compound  symmetry  case  expt.  functional  result
Cu2Al  Fm-3m  on the lattice of Au2Al  -  PBEsol  density of electronic states g(E) within roughly 0.2 eV on either side of the Fermi level 0.450 states/eV per atom; avg. Fermi velocity vF 10.02 10⁵ m/s; intraband plasma frequency ωp (isotropic average) 8.381 eV; direction-averaged ρλ 7.415 10⁻¹⁶ Ω m²
Pd5Ge  C2/m  -  -  PBEsol  lowest zone-center optical phonon frequency (negative if imaginary) 82.75 cm⁻¹
chalcopyrite ZnGeAs2  -  uniaxial [100] strain of -1%  unstrained ZnGeAs2 (I-42d): band gap = 1.15 eV  GW (G0W0 from HSE06)  computed smallest valence-to-conduction band gap at the same k-point 1.334 eV
Pt2FePd5  I4/mmm  -  -  vdW-DF-cx  net magnetization 0.63 μ_B/atom